DFT results

compound	system	method	remark	intensity-weighted band centre (harmonic) [1/cm]
a-SiO2 terminated by OH at an areal density of 4.1 nm⁻²	band of the O-H stretch of OH bonded to Si (2 modes per cell) at the reacting site before the step O-H* + Si(nPr)(OMe)3 → O-Si(OMe)3* + C3H8, cell area 1.5 nm²	rev-vdW-DF2	such values missed their lab check in r2SCAN+rVV10; one small patch, and a learned potential made the glass	3716